Simulation summary

Calculations on CeMg8Zn in Cm, no. 8 with r2SCAN meta-GGA yield a formation energy of 0.0 eV/atom.

Calculations on AcNbO4 in I4_1/a, no. 88 with r2SCAN+rVV10 yield a formation energy of -3.5 eV/atom.

Calculations on SiO2 in Immm, no. 71 with DFT (PBE) yield a formation energy of -2.7 eV/atom. As measured, SiO2 (alpha, P3121) has a formation enthalpy of -910.94 kJ/mol (298 K).

With r2SCAN meta-GGA, we obtain for NpRh2Sn in Fm-3m (no spin) a formation energy of -0.2 eV/atom.

With r2SCAN meta-GGA, we obtain for stibivanite (VSb2O5) in C2/c, no. 15 a formation energy of -1.9 eV/atom.

Calculations on NaH6AsO6 in R3, no. 146 with r2SCAN+rVV10 yield a formation energy of -1.3 eV/atom.

With r2SCAN meta-GGA, we obtain for Mg2Mo3F15 in P2/m, no. 10 a formation energy of -3.0 eV/atom.

Calculations on NaSrPtAs in Pnma, no. 62 with DFT (PBE) yield a formation energy of -0.8 eV/atom.

Calculations on SrIr3Ga2 in P6/mmm, no. 191 with r2SCAN meta-GGA yield a formation energy of -0.5 eV/atom.

With r2SCAN+U, we obtain for Ag4U3O11 in P4/mmm, no. 123 a formation energy of -2.1 eV/atom.

With r2SCAN meta-GGA, we obtain for EuSO4·H2O in P1, no. 1 a formation energy of -1.9 eV/atom.

With r2SCAN+rVV10, we obtain for ReCoP in Pnma, no. 62 a formation energy of -0.3 eV/atom.